{"formula": "Nb6AlSb", "sg": "Pm-3", "case": "(210) surface", "xc": "r2SCAN meta-GGA", "γ_surf [J m⁻²]": 2.12}
{"formula": "Cd7ZnIn16Br32", "sg": "C2/m", "case": "(010) surface", "xc": "r2SCAN meta-GGA", "γ_surf [J m⁻²]": 0.12}
{"formula": "Co2AlSn", "sg": "Fm-3m", "case": "(331) surface", "xc": "r2SCAN meta-GGA", "γ_surf [J m⁻²]": 1.69}
{"formula": "(10-14)-oriented Bi2 Ca4 O9 surface", "sg": "P-3c1, trigonal", "xc": "r2SCAN meta-GGA", "γ_surf [J m⁻²]": 1.03}
{"formula": "Mg4Hg11NiS16", "sg": "Fmm2", "case": "(100) surface", "xc": "r2SCAN+rVV10", "remark": "perhaps lowered by a distortion", "γ_surf [J m⁻²]": 0.58}
{"formula": "(011)-oriented Mg16 N1 S15 surface", "sg": "Fmm2, orthorhombic", "xc": "r2SCAN meta-GGA", "remark": "may be polar", "γ_surf [J m⁻²]": 0.82}
{"formula": "(110)-oriented Ga1 Mg3 Rh3 surface", "sg": "Cmmm, orthorhombic", "case": "another cut", "xc": "DFT-LDA", "γ_surf [J m⁻²]": 1.55}
{"formula": "(21-30)-oriented Ga1 Hf1 Pd2 surface", "sg": "P6_3/mmc, hexagonal", "xc": "r2SCAN meta-GGA", "γ_surf [J m⁻²]": 1.81}
{"formula": "(110)-oriented Bi5 Cd2 In1 surface", "sg": "C2/m, monoclinic", "xc": "r2SCAN+rVV10", "remark": "perhaps lowered by a distortion", "γ_surf [J m⁻²]": 0.38}
{"formula": "(100)-oriented Ga7 O16 Sr6 surface", "sg": "I-43d, cubic", "xc": "r2SCAN meta-GGA", "γ_surf [J m⁻²]": 0.73}
{"formula": "(001)-oriented O8 V1 W2 surface", "sg": "C2/m, monoclinic", "xc": "r2SCAN+rVV10", "γ_surf [J m⁻²]": 0.33}
{"formula": "(131)-oriented N6 Sc5 Ti1 surface", "sg": "C2/m, monoclinic", "xc": "r2SCAN meta-GGA", "γ_surf [J m⁻²]": 1.38}
{"formula": "(102)-oriented Gd1 O9 Ta3 surface", "sg": "P2_1/m, monoclinic", "xc": "r2SCAN meta-GGA", "γ_surf [J m⁻²]": 1.05}
{"formula": "(103)-oriented Al1 Fe3 Si5 Ta3 surface", "sg": "Immm, orthorhombic", "xc": "r2SCAN meta-GGA", "γ_surf [J m⁻²]": 2.15}
{"formula": "MgZn2P2", "sg": "P-3m1", "case": "(0001) surface", "xc": "r2SCAN meta-GGA", "γ_surf [J m⁻²]": 0.56}
{"formula": "(101)-oriented Ag2 Se4 Si1 Zn1 surface", "sg": "I-4, tetragonal", "xc": "r2SCAN meta-GGA", "γ_surf [J m⁻²]": 0.33}
{"formula": "(101)-oriented Ba1 Bi4 Nb4 O18 Pb1 surface", "sg": "Amm2, orthorhombic", "xc": "r2SCAN meta-GGA", "remark": "perhaps lowered by a distortion", "γ_surf [J m⁻²]": 0.82}
{"formula": "(101)-oriented Ba1 Ca1 Gd1 Nb1 O6 surface", "sg": "P222, orthorhombic", "xc": "r2SCAN meta-GGA", "γ_surf [J m⁻²]": 1.07}
{"formula": "(001)-oriented O6 Pb2 Ti1 Zr1 surface", "sg": "I4mm, tetragonal", "xc": "r2SCAN meta-GGA", "remark": "may be polar", "γ_surf [J m⁻²]": 1.49}
{"formula": "(001)-oriented Al10 Ce1 Fe2 surface", "sg": "Cmcm, orthorhombic", "xc": "r2SCAN meta-GGA", "γ_surf [J m⁻²]": 1.27}
{"formula": "(001)-oriented Al4 Fe5 Ga1 surface", "sg": "P4/mmm, tetragonal", "xc": "r2SCAN meta-GGA", "γ_surf [J m⁻²]": 1.92}
{"formula": "(11-3)-oriented La2 Na1 O6 Ru1 surface", "sg": "P2_1/c, monoclinic", "xc": "r2SCAN meta-GGA", "γ_surf [J m⁻²]": 1.04}
{"formula": "(110)-oriented Be1 Cd1 S2 surface", "sg": "Pna2_1, orthorhombic", "xc": "r2SCAN meta-GGA", "γ_surf [J m⁻²]": 0.48}
{"formula": "(11-23)-oriented F48 Se7 W1 surface", "sg": "R-3, rhombohedral", "xc": "r2SCAN+rVV10", "γ_surf [J m⁻²]": 0.13}